DFT results

Q: What does PBEsol+DMFT give for RuTa₂Zr (P4mm)?
A: The largest long-lived d-shell local moment in the paramagnetic state is 0.055 μB, the largest instantaneous d-electron local moment is 1.498 μB and the QP mass enhancement is 1.030.

Task: estimate the PBEsol+DMFT result for ruthenium diselenide (C2/m) (under +2.4% shear between [001] and [010]).
Answer: largest long-lived d-shell local moment in the paramagnetic state 0.036 μB and largest instantaneous d-electron local moment 1.496 μB

Q: What does PBEsol+DMFT give for FeLa₃Sb (P4mm)?
A: The largest long-lived d-shell local moment in the paramagnetic state is 0.107 μB, the largest instantaneous d-electron local moment is 1.674 μB and the QP mass enhancement is 1.065.

Q: What does PBEsol+DMFT give for ZrNiF₆ (Fm3̄m) (+0.75% isotropic strain within the (001) plane)?
A: The largest long-lived d-shell local moment in the paramagnetic state is 1.934 μB and the largest instantaneous d-electron local moment is 1.952 μB.

Task: estimate the PBEsol+DMFT result for CdNi₂Ba (R3̄m).
Answer: largest long-lived d-shell local moment in the paramagnetic state 0.091 μB, largest instantaneous d-electron local moment 0.907 μB and QP mass enhancement 1.387

Task: estimate the PBEsol+DMFT result for YFe2Ge2 (I4/mmm).
Answer: largest long-lived d-shell local moment in the paramagnetic state 0.655 μB, largest instantaneous d-electron local moment 1.848 μB and QP mass enhancement 1.725

Task: estimate the PBEsol+DMFT result for VWS2Te2 (P3m1).
Answer: largest long-lived d-shell local moment in the paramagnetic state 0.678 μB, largest instantaneous d-electron local moment 1.933 μB and QP mass enhancement 1.611

Q: What does PBEsol+DMFT give for Sn₂Rh (I4/mcm) (+1% isotropic strain within the (110) plane)?
A: The largest long-lived d-shell local moment in the paramagnetic state is 0.040 μB, the largest instantaneous d-electron local moment is 1.154 μB and the QP mass enhancement is 1.061.

Q: What does PBEsol+DMFT give for VIr3 (Pm-3m)?
A: The largest long-lived d-shell local moment in the paramagnetic state is 0.168 μB, the largest instantaneous d-electron local moment is 1.816 μB and the QP mass enhancement is 1.093.

Q: What does PBEsol+DMFT give for WRu3Al2 (P4/mmm) (+1% biaxial strain in the (100) plane)?
A: The largest long-lived d-shell local moment in the paramagnetic state is 0.065 μB, the largest instantaneous d-electron local moment is 1.483 μB and the QP mass enhancement is 1.090.

Q: What does PBEsol+DMFT give for CuRh₂W (Pmmm)?
A: The largest long-lived d-shell local moment in the paramagnetic state is 0.037 μB, the largest instantaneous d-electron local moment is 1.243 μB and the QP mass enhancement is 1.065.

Q: What does PBEsol+DMFT give for VTa₂C (P6₃/mmc)?
A: The largest long-lived d-shell local moment in the paramagnetic state is 0.840 μB, the largest instantaneous d-electron local moment is 2.099 μB and the QP mass enhancement is 1.478.

Task: estimate the PBEsol+DMFT result for RhV (Cmmm).
Answer: largest long-lived d-shell local moment in the paramagnetic state 0.376 μB, largest instantaneous d-electron local moment 1.895 μB and QP mass enhancement 1.396

Task: estimate the PBEsol+DMFT result for Sn₄Ni (I4/mmm).
Answer: largest long-lived d-shell local moment in the paramagnetic state 0.051 μB, largest instantaneous d-electron local moment 0.945 μB and QP mass enhancement 1.076

Q: What does PBEsol+DMFT give for Ta2NbC2Si (I4mm)?
A: The largest long-lived d-shell local moment in the paramagnetic state is 0.000 μB, the largest instantaneous d-electron local moment is 1.657 μB and the QP mass enhancement is 1.016.

Q: What does PBEsol+DMFT give for ScSbNi2O6 (R3) (-1.5% biaxial strain in the (11-20) plane, other dimensions held) (remark: not the ground state)?
A: The largest long-lived d-shell local moment in the paramagnetic state is 1.879 μB and the largest instantaneous d-electron local moment is 1.915 μB.

Q: What does PBEsol+DMFT give for Ti₂S (P3̄m1) (lattice fixed to that of Hf₂S)?
A: The largest long-lived d-shell local moment in the paramagnetic state is 0.133 μB, the largest instantaneous d-electron local moment is 1.653 μB and the QP mass enhancement is 1.275.

Task: estimate the PBEsol+DMFT result for CoZr₂ (I4/mmm).
Answer: largest long-lived d-shell local moment in the paramagnetic state 0.679 μB, largest instantaneous d-electron local moment 1.540 μB and QP mass enhancement 1.729

Task: estimate the PBEsol+DMFT result for MoCrLa₂O₈ (C2) (+3% [001] uniaxial strain, lateral dimensions fixed).
Answer: largest long-lived d-shell local moment in the paramagnetic state 1.848 μB and largest instantaneous d-electron local moment 2.241 μB

Q: What does PBEsol+DMFT give for In₃Rh₂ (P3̄m1) ([0001] axis strained uniaxially by -0.8%)?
A: The largest long-lived d-shell local moment in the paramagnetic state is 0.068 μB, the largest instantaneous d-electron local moment is 1.132 μB and the QP mass enhancement is 1.083.

Task: estimate the PBEsol+DMFT result for ZnRh₃ (Pm3̄m).
Answer: largest long-lived d-shell local moment in the paramagnetic state 0.126 μB, largest instantaneous d-electron local moment 1.230 μB and QP mass enhancement 1.230

Task: estimate the PBEsol+DMFT result for BiIn₂Ni₃ (P6/mmm).
Answer: largest long-lived d-shell local moment in the paramagnetic state 0.073 μB, largest instantaneous d-electron local moment 0.965 μB and QP mass enhancement 1.284

Task: estimate the PBEsol+DMFT result for vanadium(II) chloride (C2/m) (under +3% shear between [010] and [001]).
Answer: largest long-lived d-shell local moment in the paramagnetic state 2.964 μB and largest instantaneous d-electron local moment 3.044 μB

Task: estimate the PBEsol+DMFT result for Cr₅W (Cmmm).
Answer: largest long-lived d-shell local moment in the paramagnetic state 0.242 μB, largest instantaneous d-electron local moment 2.080 μB and QP mass enhancement 1.308